First-principles data

With ωB97M-V//ωB97X-D3(BJ), we obtain for the gas-phase dissociative ionization e⁻ + SiCpH → SiH + Cp⁺ + 2 e⁻ (remark: not checked against measurements) a 0 K thermochemical threshold energy of 11.45 eV.
With B2GP-PLYP-D3(BJ)//ωB97X-D3(BJ), we obtain for the gas-phase dissociative electron attachment e⁻ + AcOMe → CH3C(O)OCH2⁻ + H (parent molecule: methyl acetate) (remark: not checked against measurements) a 0 K thermochemical threshold energy of 3.67 eV.
With r2SCAN-D4//ωB97X-D3(BJ), we obtain for the gas-phase ion-pair formation e⁻ + GeH(OH) → Ge(OH)⁺ + H⁻ + e⁻ (remark: not checked against measurements) a 0 K thermochemical threshold energy of 9.09 eV.
With PBE0-D3(BJ)//ωB97X-D3(BJ), we obtain for the gas-phase dissociative ionization e⁻ + TaF5(OMe2) → TaF5 + Me2O⁺ + 2 e⁻ (remark: not checked against measurements) a 0 K thermochemical threshold energy of 10.59 eV.